Computed values

Within GGA-PBEsol, BaSrAuSb (F-43m) is found to have a compression modulus of 40 GPa.
Ca2Fe2OS2F2 (#139) was studied in GGA-PBEsol, where its compression modulus equals 58 GPa.
Within GGA-PBEsol, Sr4SeTe3 (#65) is found to have a compression modulus of 38 GPa.
Within PET-MAD-S 1.6 (machine-learned potential), LaAuCdSb2 (#156) is found to have a compression modulus of 50 GPa.
Within Hartree-Fock, Cu2AlGaI8 (C2) is found to have a compression modulus of 4 GPa.
SrTlClBr2 (#11) was studied in PET-OMAD-S (machine-learned potential), where its compression modulus equals 18 GPa.
Within GGA-PBEsol, MgHg2S3 (#9) is found to have a compression modulus of 59 GPa.
RuZn2 (P4/mmm) was studied in GGA-PBEsol, where its compression modulus equals 126 GPa.
Within GGA-PBEsol, Au2InSn (#6) is found to have a compression modulus of 84 GPa.
Sc2Br4ICl (#8) was studied in rVV10, where its compression modulus equals 17 GPa.
Within GGA-PBEsol, Cd3HgSSe3 (#6) is found to have a compression modulus of 54 GPa.
Ba3As2P (#189) was studied in GGA-PBEsol, where its compression modulus equals 39 GPa.